Computed values

According to PBE, SSe$_3$Sr$_4$ [#221] has an electron band mass of 0.36 m₀. At the PBE+D3(BJ) level, GaAlN2 [R3m] shows an electron band mass of 0.22 m₀. According to PBEsol, Al$_2$GaInP$_4$ [#111] has an electron band mass of 0.19 m₀. According to PBEsol+D3(BJ), CdMgTe$_3$Zn [#156] has an electron band mass of 0.09 m₀.